[AM05] CFeV (P3m1, trigonal): DOS near EF (about ±0.2 eV) = 1.039 states/eV per atom, mean Fermi speed = 2.231 10⁵ m/s, degree of spin polarisation around EF = 1.54 %, maximum spin magnetic moment on a single atom = 0.680 μ_B
[rev-vdW-DF2] GePbSn2 (P3m1, trigonal), -3% strain along [0001], no Poisson relaxation: DOS near EF (about ±0.2 eV) = 0.184 states/eV per atom, mean Fermi speed = 3.786 10⁵ m/s, axial stress under uniaxial loading (tensile positive) = -2.195 GPa
[optB88-vdW] NbO2 (R3m, rhombohedral), at p = 8 GPa: DOS near EF (about ±0.2 eV) = 0.767 states/eV per atom, mean Fermi speed = 2.281 10⁵ m/s
[optB86b-vdW] CoFeNi2 (Pmm2, orthorhombic), uniaxially strained by +1% along [001]: DOS near EF (about ±0.2 eV) = 1.042 states/eV per atom, mean Fermi speed = 2.599 10⁵ m/s, degree of spin polarisation around EF = -68.06 %, maximum spin magnetic moment on a single atom = 2.583 μ_B, E_strained − E_unstrained = 0.750 meV atom⁻¹, axial stress under uniaxial loading (tensile positive) = 2.146 GPa
[DFT (PBE)] CdFeNiZn (Pmm2, orthorhombic), -2.4% equibiaxial strain in (001): DOS near EF (about ±0.2 eV) = 0.621 states/eV per atom, mean Fermi speed = 3.495 10⁵ m/s, degree of spin polarisation around EF = -45.39 %, maximum spin magnetic moment on a single atom = 2.615 μ_B, E_strained − E_unstrained = 9.283 meV atom⁻¹, ⟨σ∥⟩ (tension positive) = -4.148 GPa
[DFT (PBEsol)] ZrTiNbN3 (P3m1): DOS near EF (about ±0.2 eV) = 0.397 states/eV per atom
[DFT-LDA] SSnTe (P2_1/m, monoclinic): DOS near EF (about ±0.2 eV) = 0.243 states/eV per atom
[LDA (VWN)] B4CoFe3 (Pm, monoclinic), -3.6% equibiaxial strain in (010): DOS near EF (about ±0.2 eV) = 0.823 states/eV per atom, degree of spin polarisation around EF = -71.19 %, maximum spin magnetic moment on a single atom = 0.965 μ_B
[DFT (PBE)] ordered PtGe0.5Si0.5 (Pmc2_1, orthorhombic), +1% equibiaxial strain in (001): DOS near EF (about ±0.2 eV) = 0.263 states/eV per atom, E_strained − E_unstrained = 2.316 meV atom⁻¹, ⟨σ∥⟩ (tension positive) = 2.206 GPa
[TPSS] CN3Zr4 (Cmmm, orthorhombic): DOS near EF (about ±0.2 eV) = 0.277 states/eV per atom
[r2SCAN+rVV10] FeRu (P4/mmm, tetragonal), uniaxially strained by -1% along [100] (remark: doubtful): DOS near EF (about ±0.2 eV) = 1.299 states/eV per atom, mean Fermi speed = 4.549 10⁵ m/s, E_strained − E_unstrained = 1.882 meV atom⁻¹, axial stress under uniaxial loading (tensile positive) = -5.203 GPa
[LAK] ordered Si1.5Ge0.5C (Imm2, orthorhombic): DOS near EF (about ±0.2 eV) = 0.119 states/eV per atom